DFT results

According to transition-state theory on optB88-vdW//r2SCAN+rVV10, the reaction [C2H3O2]* + Ru(tmm)(CO)3 → [C2H3O2]Ru(tmm)(CO)2* + CO (Ru(tmm)(CO)3 = tricarbonyl(trimethylenemethane)ruthenium) at a full inhibitor layer of acetic acid (bound by AcOH → C2H3O2* + ½ H2; 7.6 per nm²), less one molecule per cell, on bare Ru(0001) (1.57 nm² cell, gas at 10 Pa) (remark: not checked against measurements; an unconfirmed saddle; with estimated vibrations) has a log10 of the net turnover frequency in s⁻¹ at 150 °C, neglecting competing reactions of -21.7, a log10 of the net turnover frequency in s⁻¹ at 250 °C, neglecting competing reactions of -17.8 and a log10 of the net turnover frequency in s⁻¹ at 350 °C, neglecting competing reactions of -15.1.